Simulation summary

crystal & case & method & remark & Bader atomic charge q(Si) in the electronic ground state [e] & final-state Bader charge of Si, including the core-hole charge [e] \\
\hline
Si(100)-p(2×2) (clean, buckled dimers) & surface Si atom (bonded to 3 Si, and to N of the adsorbate; 0.4 Å below the adsorbate-free surface's top heavy atom; one of 2 alike) beside intact adsorbed Ti(NMe2)4, coverage 0.85 per nm² & r2SCAN on r2SCAN+rVV10 geometries & partly dissociated, with a bond stretched by over 18% & 0.41 & -0.50 \\